Computed values

quartz (silicon(IV) oxide) (P3_221, No. 154), interstitial Na atom (Na_i), net spin 1 μB at charge 0 and 0 μB at charge -1, in a metastable form at charge 0 | r2SCAN + one-dimensional multiphonon theory with HSE06 coupling (remark: one charge is never the lowest (negative U); the carrier moves to other atoms on the way, and a lower barrier may exist; one vibration describes it poorly; other routes probably dominate; such values missed their lab check badly, and real capture can be far faster) | direct multiphonon capture cross-section at 300 K (hole capture at charge -1): 6.9e-20 cm²
zinc blende indium monophosphide, P vacancy (VP), net spin 1 μB at charge 0 and 0 μB at charge -1 | DD-r2SCAN + one-dimensional multiphonon theory with HSE06 coupling (remark: one charge is never the lowest (negative U); other routes probably dominate; such values missed their lab check badly, and real capture can be far faster) | direct multiphonon capture cross-section at 300 K (electron capture at charge 0): 2.8e-17 cm²
m-zirconium(IV) oxide, interstitial F atom (F_i), net spin 2 μB at charge +1 and 1 μB at charge 0, in a metastable form at charge 0 | DD-r2SCAN + one-dimensional multiphonon theory with HSE06 coupling (remark: the same atoms are lower as another defect; the host also self-traps holes; from an extrapolated curve; near or past the s-wave limit, so it only shows fast capture; such values missed their lab check badly, and real capture can be far faster) | direct multiphonon capture cross-section at 300 K (hole capture at charge 0): 3.5e-14 cm²
elemental silicon-I, interstitial Sc atom (Sc_i), net spin 1 μB at charge +2 and 2 μB at charge +1 | HISS + one-dimensional multiphonon theory with HSE06 coupling (remark: the spin is unsure; from an extrapolated curve; other routes probably dominate; such values missed their lab check badly, and real capture can be far faster) | direct multiphonon capture cross-section at 300 K (electron capture at charge +2): 3.6e-23 cm²
monoclinic HfO2 (P21/c), Na on Hf's site, net spin 1 μB at charge -2 and 0 μB at charge -3 | DD-r2SCAN + one-dimensional multiphonon theory with HSE06 coupling (remark: one charge is never the lowest (negative U); the carrier changes its orbital on the way; the host also self-traps holes; from an extrapolated curve; other routes probably dominate; such values missed their lab check badly, and real capture can be far faster) | direct multiphonon capture cross-section at 300 K (hole capture at charge -3): 1.6e-15 cm²
4H-carborundum, F–vacancy defect pair (FC–VSi), on the hexagonal site of C and the quasi-cubic site of Si, net spin 1 μB at charge 0 and 0 μB at charge -1 | r2SCAN + one-dimensional multiphonon theory with HSE06 coupling (remark: such values missed their lab check badly, and real capture can be far faster) | direct multiphonon capture cross-section at 300 K (electron capture at charge 0): 1.2e-18 cm²
zinc blende SiGe, Si vacancy (VSi), an ordered alloy, net spin 3 μB at charge -1 and 2 μB at charge -2 | DD-r2SCAN + one-dimensional multiphonon theory with HSE06 coupling (remark: the spin is unsure; the carrier changes its orbital on the way; from an extrapolated curve; other routes probably dominate; such values missed their lab check badly, and real capture can be far faster) | direct multiphonon capture cross-section at 300 K (hole capture at charge -2): 2.6e-22 cm²
α-gallium mononitride, interstitial Rh atom (Rh_i), net spin 2 μB at charge +1 and 1 μB at charge 0 | HSE06 + one-dimensional multiphonon theory (remark: one vibration describes it poorly; other routes probably dominate; such values missed their lab check badly, and real capture can be far faster) | direct multiphonon capture cross-section at 300 K (electron capture at charge +1): 5.4e-16 cm² | direct multiphonon capture cross-section at 150 K (electron capture at charge +1): 1.9e-18 cm² | direct multiphonon capture cross-section at 450 K (electron capture at charge +1): 3.4e-15 cm² | direct multiphonon capture coefficient at 300 K (electron capture at charge +1): 1.4e-08 cm³/s | activation energy of the capture cross-section near 300 K (electron capture at charge +1): 0.15 eV
InGaZnO4 (P2/m), vacancy of Ga next to a vacancy of O, with its cations ordered, on the O site with 2 Ga + 2 Zn neighbours at a mean 1.99 Å, net spin 1 μB at charge +2 and 2 μB at charge +1, in a metastable form at charge +2 | HISS + one-dimensional multiphonon theory with HSE06 coupling (remark: may be a broken-symmetry spin state; one charge is never the lowest (negative U); other routes probably dominate; such values missed their lab check badly, and real capture can be far faster) | direct multiphonon capture cross-section at 300 K (hole capture at charge +1): 1.8e-20 cm²
wurtzite AlN (P63mc), Ge on Al's site, net spin 1 μB at charge 0 and 0 μB at charge -1 | r2SCAN + one-dimensional multiphonon theory with HSE06 coupling (remark: one charge is never the lowest (negative U); one vibration describes it poorly; near or past the s-wave limit, so it only shows fast capture; depends on where the coupling is taken; such values missed their lab check badly, and real capture can be far faster) | direct multiphonon capture cross-section at 300 K (electron capture at charge 0): 2.2e-14 cm²
C (Fd-3m), interstitial H, net spin 0 μB at charge +1 and 1 μB at charge 0 | DD-r2SCAN + one-dimensional multiphonon theory with HSE06 coupling (remark: from an extrapolated curve; other routes probably dominate; such values missed their lab check badly, and real capture can be far faster) | direct multiphonon capture cross-section at 300 K (electron capture at charge +1): 6e-24 cm²
diamond-cubic germanium (Fd-3m, No. 227), C–H defect pair (C_Ge–H_i), net spin 1 μB at charge 0 and 0 μB at charge -1, in a metastable form at charge 0 | DD-r2SCAN + one-dimensional multiphonon theory with HSE06 coupling (remark: it has rearranged away from the named sites; from an extrapolated curve; such values missed their lab check badly, and real capture can be far faster) | direct multiphonon capture cross-section at 300 K (electron capture at charge 0): 2.8e-15 cm²